First-principles data

When LuCr2Si2 (space group No. 139) is calculated with r²SCAN, the mean atomic volume is 16.3 A^3/atom.